First-principles data

Formula & Case & Functional & Remark & Result \\
\hline
Zn_Al substitutional at a three-N-backed Al dangling-bond site near a Si₃N₄/polar-face Al₀.₂₅Ga₀.₇₅N interface & interface 1: metal-face Al₀.₂₅Ga₀.₇₅N(0001)/Si₃N₄, 0.7 Å into Al₀.₂₅Ga₀.₇₅N & HISS & one site in one model; one charge is only metastable; the same calculation in HSE06 missed its lab check & thermodynamic charge-state transition energy (0/-1) from the valence band top of Al₀.₂₅Ga₀.₇₅N 4.76 eV; thermodynamic charge-state transition energy (-1/-2) from the valence band top of Al₀.₂₅Ga₀.₇₅N 5.36 eV \\
Ga_Si defect near the interface of SiO₂ with the polar faces of Al₀.₂₅Ga₀.₇₅N & interface 2 between Al₀.₂₅Ga₀.₇₅N (N face, (0001̄)) and amorphous SiO₂, 5.8 Å into the SiO₂, 4 O nearest neighbours & DFT-HSE06 & one site in one model; a metastable level; includes a wider rearrangement of the stack; involves a charge at which the stack's own anions bond to each other; not converged with the cell's size; this method missed its lab check & thermodynamic charge-state transition energy (+2/0) from the valence band top of Al₀.₂₅Ga₀.₇₅N 0.75 eV \\